crystal & symmetry & case & theory & remark & result \\
\hline
gas-phase reaction SnF3 → SnF2 + F & - & - & CCSD(T)//PBE0-D3(BJ) & - & bond strength as the dissociation enthalpy at T = 298 K 240.9 kJ/mol \\
trigonal tellurium & No. 152 & N$_{Te}$ defect, at the chemical-potential limit giving the lowest formation energy, Δμ(N) = -1.03 eV, Δμ(Te) = 0 eV (elemental references) & r2SCAN+rVV10 with HSE06 band edges + a hydrogenic model with r2SCAN's band mass & an unsure finite-size correction; not checked against measurements & formation energy at the VBM for charge state 0 4.09 eV \\